[DFT-PBE] HfCoNiSi2 in I-4m2, #119: electronic DOS g(EF) = 0.631 states/eV per atom, DOS spin polarization near EF = 6.48 %, largest local magnetic moment (spin contribution) = 0.405 Bohr magnetons